DFT results

[PBEsol+SOC] Li1 Lu2 O6 Ru1 (space group P2₁/c): net magnetic moment μ = 0.30 μB per atom
[PBEsol+SOC] As1 Mn1 O1 Sc1 (space group P4/nmm): net magnetic moment μ = 0.44 μB per atom
[LAK] Ge2 Nb1 Ti1 Y2 (space group P4̄m2), at the lattice parameters of Sc₂TiNbGe₂: net magnetic moment μ = 0.00 μB per atom
[PBEsol] Cd1 Fe3 (space group Cmmm) (remark: doubtful: a reported test of magnetic order or of stability may not show what is said of it): net magnetic moment μ = 1.82 μB per atom
[r2SCAN+D3(BJ)] Ce1 Cl2 H1 (space group P6₃/mmc) (remark: doubtful: the cell isn't fully relaxed): net magnetic moment μ = 0.25 μB per atom
[HISS] double perovskite Sr₂CrSbO₆ (space group C2/m): net magnetic moment μ = 0.30 μB per atom
[PBEsol] Al6 Ga2 Gd1 La1 (space group Amm2): net magnetic moment μ = 0.69 μB per atom
[HSE06] L10 manganese aluminum, (110) in-plane biaxial strain of -2.4%, no out-of-plane cell relaxation: net magnetic moment μ = 1.81 μB per atom